Computed values

With TM, we obtain for Cs3TlIn2O6 in No. 12 a mixing energy relative to CsTlO2 and CsInO2 in the R-3m structure of 0.304 meV atom⁻¹.